Computed values

La3Pd5Si (space group C2/m), Cu substituting for Pd (12-fold site), 1 in 20 by optB88-vdW → density of states within about 0.4 eV of the Fermi level 0.521 states/eV per atom
BeZnSn2As4 (space group I-42m), (100) surface, 11.5-Å-thick slab by r²SCAN → mean distance to the nearest neighbour 2.395 Å, distance between the film's outermost nuclei 10.54 Å, shortest distance between two atoms 2.261 Å
Sc2IrO6 (space group P42/mnm), (001) surface, 9.3 Å film by HSE → density of states within about 0.2 eV of the Fermi level 0.285 states/eV per atom
InCr3VTe8 (space group R3m), neutral antisite Cr on the Te sublattice (next to 2 Cr and 1 V), 26-atom supercell, referenced to the pure elements by MACE-MPA-0 (machine-learned potential) → formation energy 3.30 eV
Cd3Zn4S7 (space group Cm), neutral Cd vacancy (site 1 of 3), 28-atom cell by r2SCAN+D3(BJ)-ATM → calculated widest gap near the Fermi level 2.185 eV, calculated gap between filled and empty levels 0.000 eV
Nb14VPt (space group P4/mmm), Nb-site Ti (site 1 of 5), 1 of 28 replaced by MS-PBEl → density of states within about 0.4 eV of the Fermi level 1.095 states/eV per atom
dibarium trisilicate (space group P21/c), (100) surface, 12.4-Å-thick slab by r²SCAN → ionization potential 5.57 eV
BeAg2SiTe2Se2 (space group C2) by HSE → calculated band gap 2.12 eV
Au5Ag5Al2 (space group C2/m), Hg substituting for Al, 1 in 6 by SCAN+rVV10 (remark: doubtful: it includes the strain energy of another functional's geometry) → substitution energy 1.24 eV
NbMo2Pt (space group Ama2), (110) surface, 8.2-Å-thick slab by HSE → density of states within about 0.2 eV of the Fermi level 0.655 states/eV per atom
RhAsS (space group Pca21), (010) surface, 17.3-Å-thick slab by TASK → electron affinity 4.26 eV
iron(II) diphosphate (space group C2/m), (010) surface, 11.9-Å-thick slab by GGA-PBEsol (remark: doubtful: the cells may differ in a second way, such as a distortion that only some of them made, so their differences needn't come from the stated change) → surface energy 0.37 J/m2
Ag12Zn3Ga (space group P4/mmm), neutral vacant Ag site (site 1 of 5), simulation box of 32 atoms by r²SCAN → density of states within about 0.4 eV of the Fermi level 0.270 states/eV per atom
SrGa2O4 (space group Ama2), neutral O vacancy (site 1 of 3), 42-atom cell by HSE → calculated widest gap near the Fermi level 3.563 eV, calculated gap between filled and empty levels 3.563 eV [observed: undoped SrGa2O4 (phase not stated): optical gap 4.7 eV (optical absorption)]
Zn4TeSe3 (space group I4mm) by HSE → calculated band gap 2.45 eV
Yb4Bi3 (space group I-43d), neutral C interstitial, 28-atom cell by HSE → density of states within about 0.4 eV of the Fermi level 0.596 states/eV per atom
Ca2MgSe3 (space group Immm), (100) surface, 6.1 Å film by HISS → calculated band gap 1.51 eV
NbVRu2 (space group P4/mmm), (110) surface, 8.2-Å-thick slab by r²SCAN → density of states within about 0.2 eV of the Fermi level 0.984 states/eV per atom
Ti2Au2AlGa3 (space group Fmmm) by PET-MAD-S 1.6 (machine-learned potential) → bulk modulus 107 GPa
alpha-iron disilicide, Si-site Bi, 1 of 16 replaced by SevenNet-0 (machine-learned potential) → substitution energy 2.82 eV
Y6BS5 (space group C2/m), (010) surface, 11.6-Å-thick slab by GGA-PBEsol → density of states within about 0.2 eV of the Fermi level 0.445 states/eV per atom
FeTaNbO6 (space group Cm) by r²SCAN → largest spin moment on one atom 3.644 μB, energy of mixing from FeNb2O6 and FeTa2O6 in the C2/m structure -0.701 meV/atom
Al8P5Sb3 (space group Amm2), neutral native P interstitial, 32-atom supercell, referenced to the pure elements by PET-OMat-S (machine-learned potential) → formation energy 2.02 eV
chalcopyrite copper aluminium ditelluride, Cu-site Sn, 1 of 10 replaced by OFR2 (remark: doubtful: it includes the strain energy of another functional's geometry) → substitution energy 2.49 eV